Simulation summary

[DFT-r2SCAN] pyroxene CoGe2O6Sr, (001)-oriented surface, t_film = 5.3 Å: net magnetization = 0.30 Bohr magnetons per atom
[DFT-HSE06] orthorhombic tricobalt boride (Pnma), (100)-oriented surface, t_film = 12.7 Å (remark: doubtful: the cells may be in different spin or electronic states, so their differences needn't come from the stated change): net magnetization = 1.29 Bohr magnetons per atom
[DFT-HSE06] monoclinic Au10Co2InSn3 (Cm): net magnetization = 0.24 Bohr magnetons per atom
[sX-LDA] NpOI (P4/nmm), sheet, 1 layer: net magnetization = 1.33 Bohr magnetons per atom
[DFT-r2SCAN] rhombohedral CuF6Pt (R-3), (10-10)-oriented surface, t_film = 5.8 Å: net magnetization = 0.12 Bohr magnetons per atom
[DFT-r2SCAN] Fe2Ir5Ni2 (C2/m), (100) surface, 10.5 Å film (remark: not the ground state): net magnetization = 1.10 Bohr magnetons per atom
[r2SCAN+rVV10] tetragonal Cu2MnPt (I4/mmm): net magnetization = 1.09 Bohr magnetons per atom
[DFT-PBEsol] Mn11FePt4Pd2Ni2 (I4mm) (remark: doubtful): net magnetization = 1.87 Bohr magnetons per atom
[DFT-r2SCAN] tetragonal gadolinium cuprate (I4/mmm), (100)-oriented surface, t_film = 3.9 Å: net magnetization = 2.14 Bohr magnetons per atom
[rVV10] monoclinic CrISe (P21/m), atomically thin sheet, number of layers: 2: net magnetization = 1.00 Bohr magnetons per atom
[DFT-HSE06] InO4Ru, slab model of the (001) surface, ≈8-Å-thick layer, indices in the ordered crystal's lattice basis (remark: not the ground state): net magnetization = 0.28 Bohr magnetons per atom
[DFT-PBEsol] cubic CoGeMgRu (F-43m), (110)-oriented surface, t_film = 6.3 Å: net magnetization = 0.15 Bohr magnetons per atom
[DFT (LDA)] orthorhombic MoNbTe8V2 (Pmm2): net magnetization = 0.15 Bohr magnetons per atom
[DFT-HSE06] orthorhombic Al2Fe3 (Fdd2), (100)-oriented surface, t_film = 6.4 Å (remark: doubtful: the cells may differ in a second way, such as a distortion that only some of them made, so their differences needn't come from the stated change): net magnetization = 1.71 Bohr magnetons per atom
[DFT-PBEsol] rhombohedral F6MnNi (R-3): net magnetization = 0.62 Bohr magnetons per atom; vs lab value: saturation moment per atom = 0.569 μB (LiSbF6 type, 4.2 K, magnetization vs 1/H)
[DFT-HSE06] L12-ordered CrPt3, (111)-oriented surface, t_film = 4.5 Å (remark: doubtful): net magnetization = 0.86 Bohr magnetons per atom
[DFT-PBEsol] tetragonal GaMnPd2 (I4/mmm): net magnetization = 1.02 Bohr magnetons per atom
[DFT-r2SCAN] orthorhombic CrN3U2 (Immm) (remark: doubtful): net magnetization = 0.34 Bohr magnetons per atom
[DFT (LDA)] orthorhombic N5TiVZr3 (Imm2), (010)-oriented surface, t_film = 8.9 Å (remark: not the ground state): net magnetization = 0.17 Bohr magnetons per atom
[rev-vdW-DF2] monoclinic BiCu2F8 (C2/m): net magnetization = 0.23 Bohr magnetons per atom
[DFT (LDA)] monoclinic chromium tetraphosphide (C2/c), (001)-oriented surface, t_film = 10.6 Å: net magnetization = 0.09 Bohr magnetons per atom
[DFT (LDA)] cubic AlFeMn2 (Fm-3m) (remark: not the ground state): net magnetization = 1.66 Bohr magnetons per atom
[mTASK] monoclinic O4TaTi (P21/c): net magnetization = 0.17 Bohr magnetons per atom
[DFT-HSE06] trigonal AgCl6K2V (P-3m1): net magnetization = 0.20 Bohr magnetons per atom